Calculated properties

Pt$_5$Pd$_3$ in P4/mmm | MACE-MPA-0 (machine-learned potential) | enthalpy of formation -0.02 eV per atom
Zr$_2$GaN in R3m | SevenNet-l3i5 (machine-learned potential) | enthalpy of formation -1.14 eV per atom
CaPd$_4$P$_2$ in P4$_2$/mnm | r2SCAN+D3(BJ) | enthalpy of formation -0.81 eV per atom
NaLiNb$_2$Se$_4$ in P$\bar{3}$m1 | PET-MAD-S 1.6 (machine-learned potential) | enthalpy of formation -1.23 eV per atom
In$_4$Sn$_4$Bi$_3$Sb in P$\bar{4}$3m | HSE06 (remark: doubtful: it includes the strain energy of another functional's geometry) | enthalpy of formation 0.14 eV per atom
Ba$_9$BiAs$_2$O$_3$ in P$\bar{3}$m1 | MACE-MPA-0 (machine-learned potential) | enthalpy of formation -1.46 eV per atom
Cs2NbClI5 in I4mm | MS0 (remark: doubtful: it includes the strain energy of another functional's geometry) | enthalpy of formation -1.24 eV per atom
Ga$_2$GeO$_5$ in Pnnm | HSE06 (remark: doubtful: it includes the strain energy of another functional's geometry) | enthalpy of formation -1.91 eV per atom
Mo$_6$Cr$_7$ in R$\bar{3}$m | mBEEF (remark: doubtful: it includes the strain energy of another functional's geometry) | enthalpy of formation 0.29 eV per atom
Mg$_6$InGa$_5$ in C2/m | LDA (remark: doubtful: it includes the strain energy of another functional's geometry) | enthalpy of formation -0.14 eV per atom
InAl$_2$P$_2$As in P6$_3$mc | PBEsol | enthalpy of formation -0.38 eV per atom
ZrPt7Si2 in I4/mmm | r2SCAN | enthalpy of formation -0.94 eV per atom
monoclinic Mg₆SeSTe₄ in Cm, No. 8 | r2SCAN | enthalpy of formation -1.20 eV per atom
Cd2HgS2Se in Imm2 | rev-vdW-DF2 (remark: doubtful: it includes the strain energy of another functional's geometry) | enthalpy of formation -0.49 eV per atom
Rb$_2$CdCl$_2$Br$_2$ in I4/mmm | HSE06 | enthalpy of formation -1.67 eV per atom
Na$_4$Al$_3$GaP$_4$H$_4$ in Cm | r2SCAN | enthalpy of formation -0.56 eV per atom